[GGA-PBEsol] Zn3SnSi2O9 (C2): E_mix (ref. ZnSiO3 and ZnSnO3, both Amm2) = -6.410 meV/atom